Q: What does detailed balance with unit sticking on optB88-vdW//rev-vdW-DF2 give for Ni(tmeda)Cl2 adsorbed on Ni/Si-terminated NiSi(010) (axes b < a < c) (tmeda: tetramethylethylenediamine) (remark: the same calculation in rev-vdW-DF2 missed its lab check on binding energies; some starts fell apart, so it may be short-lived)?
A: The lg(k_des/s⁻¹) at T = 200 °C is -14.0, the lg(k_des/s⁻¹) at T = 300 °C is -8.5 and the lg(k_des/s⁻¹) at T = 400 °C is -4.7.

Q: What does ωB97M-V//ωB97X-D3(BJ) give for BCl(NH₃)⁺ formation from gas-phase BCl₂(NH₃) (e⁻ + BCl₂(NH₃) → BCl(NH₃)⁺ + Cl + 2e⁻) (remark: not checked against measurements)?
A: The thermodynamic threshold (T = 0 K) is 10.87 eV.

Q: What does HSE06-D3(BJ)//r2SCAN+rVV10 give for the etch step (*N)2SiF2 + HF(g) + H2O(g) → (*N)SiF3 + *NH + H2O(g) (HF breaking the Si-N back bond, with H2O as the proton's relay; once the site has reacted with 1 HF) on amorphous Si3N4 with 4.3 NH2 and 4.3 NH per nm² (at the Si that starts bonded to F at 1.59, F at 1.61, N at 1.73 and N at 1.75 Å, whose 1.73 Å bond breaks, 1.16 nm² cell) (remark: r2SCAN+rVV10 missed its lab check on barriers; its edge-sharing tetrahedra may be unusually reactive; one patch of a glass that a learned potential made; one site of one small amorphous model; the surface is metastable, as it has a lower form)?
A: The Ea (from the adsorbed state) is 1.44 eV, the energy of the transition state with respect to the infinitely separated reactants is 0.38 eV and the transition-state energy relative to the adsorbed products is 1.01 eV.

Q: What does r2SCAN+rVV10 give for a freestanding HfO₂ membrane with (110) faces and 8 cation layers, derived from the polar oIII polymorph (Pca2_1) (polarization along c, H₂O adsorbed on both sides, 4 per side per 36 Å² surface cell) (remark: this method missed its lab check)?
A: The surface energy (mean of both faces, relative to the crystal and free H2O at 0 K) is -0.7 J/m2 and the [E(slab + n H₂O) − E(bare slab) − n E(H₂O)]/n is -1.569 eV.